DFT results

With DFT (PBEsol), we obtain for Ca3GaO (Pm-3m) (+0.8% biaxial strain in the (001) plane) (remark: doubtful) a lowest optical phonon frequency at Γ (imaginary shown as negative) of 103.7 cm-1.

Calculations on LaBiFeAlO6 (R3, #146) with DFT (r2SCAN) (remark: not the ground state) yield a lowest optical phonon frequency at Γ (imaginary shown as negative) of 88.37 cm-1.

Calculations on Nb2CSb MAX phase with SevenNet-l3i5 (machine-learned potential) yield a lowest optical phonon frequency at Γ (imaginary shown as negative) of 48.55 cm-1.

Calculations on chalcopyrite AgTlSe2 (I-42d) with PET-OMAD-S (machine-learned potential) yield a lowest optical phonon frequency at Γ (imaginary shown as negative) of 32.40 cm-1, a κl,avg (300 K) of 2.423 W/mK, a lattice contribution to the thermal conductivity normal to the c axis at room temperature of 2.382 W/mK, a lattice thermal conductivity parallel to c (300 K) of 2.506 W/mK and an isotropic average of the lattice thermal conductivity tensor at room temperature in the absence of isotopic disorder of 2.435 W/mK.

With DFT (PBEsol), we obtain for Ba3SSe2 (Immm, #71) a lowest optical phonon frequency at Γ (imaginary shown as negative) of 69.06 cm-1, an average high-frequency dielectric constant of 5.337, a κl,avg (300 K) of 4.492 W/mK, an isotropic average of the lattice thermal conductivity tensor at room temperature in the absence of isotopic disorder of 4.535 W/mK and a n_avg (long-wavelength limit, mean over directions) of 2.310.

Calculations on Nb4Co3Ir (I4/mmm) (-4.5% uniaxial strain along [110], other dimensions held) with PET-MAD-S 1.6 (machine-learned potential) yield a lowest optical phonon frequency at Γ (imaginary shown as negative) of 47.58 cm-1.

Calculations on AuAs3O8 (C2/m, #12) with DFT (r2SCAN) yield a lowest optical phonon frequency at Γ (imaginary shown as negative) of -68.92 cm-1.

Calculations on In2Ga4PAs5 (Pmm2, #25) (-1.2% uniaxial strain along [001]) with SevenNet-l3i5+D3(BJ) (machine-learned potential) yield a lowest optical phonon frequency at Γ (imaginary shown as negative) of 48.00 cm-1.